First-principles data

MS-PBEl run on Li2Ba7Cd2P12O40 (P-1, triclinic) (remark: doubtful: it includes the strain energy of another functional's geometry) finished: formation energy = -2.51 eV/atom
DFT (PBEsol) run on TaMnCoAl (F-43m, cubic) finished: volume = 12.7 Å³/atom
DFT (r2SCAN) run on Ag7Au (C2/m, monoclinic) finished: density = 11.42 g/cm³, mean distance to the nearest neighbour = 2.878 Å, lattice constant a = 9.646 Å, lattice constant b = 2.878 Å, lattice constant c = 10.12 Å, β of the conventional cell = 99.67 °
DFT (PBEsol) run on IrNi5 (C2/m, monoclinic), uniaxial [001] strain of +1.6% finished: magnetic moment = 0.51 μB/atom